| crystal | system | functional | remark | result |
|---|---|---|---|---|
| Sc2O3 (amorphous) | one Ne atom, at one cell's bottleneck, in a ring of 5 Sc and 5 O atoms, centred 1.52 Å from the nearest atom of the undisturbed glass, closest contact Ne to Sc 2.18 Å, at the transition state | r²SCAN+rVV10 | a learned potential made the glass; bonds of the glass change; one of the path's saddles is unconfirmed, so the barrier may be too low; a lower path may be missing | highest harmonic vibrational wavenumber of the guest in the rigid glass 420 cm⁻¹; 2nd highest harmonic normal-mode frequency of the gas species with the glass network fixed 310 cm⁻¹ |
| TiSi2O6 (amorphous) | one NH3 molecule, at one cell's bottleneck, in a ring of 3 Ti, 6 Si and 9 O atoms, centred 2.25 Å from the nearest atom of the undisturbed glass, closest contact H to O 1.79 Å, at the transition state | r²SCAN+rVV10 | a learned potential made the glass; bonds of the glass change; counted from a lower form of the glass; a lower path may be missing | ω_harm of the guest (7th highest mode, fixed host) 530 cm⁻¹; ω_harm of the guest (8th highest mode, fixed host) 410 cm⁻¹; ω_harm of the guest (9th highest mode, fixed host) 360 cm⁻¹; ω_harm of the guest (10th highest mode, fixed host) 290 cm⁻¹; ω_harm of the guest (11th highest mode, fixed host) 240 cm⁻¹ |
| CaMgSi2O6 (amorphous) | one N2 molecule, at one cell's bottleneck, in a ring of 2 Mg, 4 Si and 6 O atoms, centred 1.74 Å from the nearest atom of the undisturbed glass, closest contact N to Mg 2.38 Å, at the transition state | r²SCAN+rVV10 | a learned potential made the glass; bonds of the glass change | highest harmonic vibrational wavenumber of the guest in the rigid glass 2440 cm⁻¹; 2nd highest harmonic normal-mode frequency of the gas species with the glass network fixed 340 cm⁻¹; 3rd highest guest harmonic frequency in the frozen-host approximation 300 cm⁻¹; ω_harm of the guest (4th highest mode, fixed host) 270 cm⁻¹; ω_harm of the guest (5th highest mode, fixed host) 220 cm⁻¹ |
| As2Se3 (amorphous) | one CH4 molecule, transition state at a single cell's bottleneck: centre to nearest atom of the empty glass 1.76 Å, shortest guest–glass separation H···As 2.49 Å | r²SCAN+rVV10 | a learned potential made the glass; one of the path's saddles is unconfirmed, so the barrier may be too low; a lower path may be missing | highest harmonic vibrational wavenumber of the guest in the rigid glass 3170 cm⁻¹; 2nd highest harmonic normal-mode frequency of the gas species with the glass network fixed 3140 cm⁻¹; 3rd highest guest harmonic frequency in the frozen-host approximation 3110 cm⁻¹; ω_harm of the guest (4th highest mode, fixed host) 2990 cm⁻¹; ω_harm of the guest (5th highest mode, fixed host) 1530 cm⁻¹; ω_harm of the guest (6th highest mode, fixed host) 1500 cm⁻¹ |
| GeS2 (amorphous) | one N2 molecule, at one cell's bottleneck, in a ring of 9 Ge and 9 S atoms, centred 2.42 Å from the nearest atom of the undisturbed glass, closest contact N to S 3.11 Å, at the transition state | r²SCAN+rVV10 | a learned potential made the glass; the energy may include a settling of the glass | highest harmonic vibrational wavenumber of the guest in the rigid glass 2480 cm⁻¹; 2nd highest harmonic normal-mode frequency of the gas species with the glass network fixed 170 cm⁻¹; 3rd highest guest harmonic frequency in the frozen-host approximation 150 cm⁻¹; ω_harm of the guest (4th highest mode, fixed host) 110 cm⁻¹; ω_harm of the guest (5th highest mode, fixed host) 90 cm⁻¹ |
| amorphous Ga2O3 | one Ne atom, at one cell's lowest site, centred 2.28 Å from the nearest atom of the undisturbed glass, closest contact Ne to O 2.46 Å, at rest | r²SCAN+rVV10 | a learned potential made the glass; bonds of the glass change | highest harmonic vibrational wavenumber of the guest in the rigid glass 240 cm⁻¹; 2nd highest harmonic normal-mode frequency of the gas species with the glass network fixed 190 cm⁻¹; 3rd highest guest harmonic frequency in the frozen-host approximation 100 cm⁻¹ |
| MgAl2O4 (amorphous) | one triplet O2 molecule, static structure, most stable location in one simulation box, center-to-nearest-atom distance in undisturbed glass: 2.6 Å, shortest contact: O···Mg 2.45 Å | r²SCAN+rVV10 | a learned potential made the glass; the search can miss sites where the gas takes an electron or reacts | highest harmonic vibrational wavenumber of the guest in the rigid glass 1600 cm⁻¹; 2nd highest harmonic normal-mode frequency of the gas species with the glass network fixed 220 cm⁻¹; 3rd highest guest harmonic frequency in the frozen-host approximation 190 cm⁻¹; ω_harm of the guest (4th highest mode, fixed host) 180 cm⁻¹; ω_harm of the guest (5th highest mode, fixed host) 110 cm⁻¹; ω_harm of the guest (6th highest mode, fixed host) 70 cm⁻¹ |
| Zr2Al2O7 (amorphous) | one triplet O2 molecule, static structure, most stable location in one simulation box, center-to-nearest-atom distance in undisturbed glass: 0.97 Å, shortest contact: O···Al 2.00 Å | r²SCAN+rVV10 | a learned potential made the glass; bonds of the glass change; the search can miss sites where the gas takes an electron or reacts | highest harmonic vibrational wavenumber of the guest in the rigid glass 1480 cm⁻¹; 2nd highest harmonic normal-mode frequency of the gas species with the glass network fixed 350 cm⁻¹; 3rd highest guest harmonic frequency in the frozen-host approximation 310 cm⁻¹; ω_harm of the guest (4th highest mode, fixed host) 260 cm⁻¹; ω_harm of the guest (5th highest mode, fixed host) 210 cm⁻¹; ω_harm of the guest (6th highest mode, fixed host) 160 cm⁻¹ |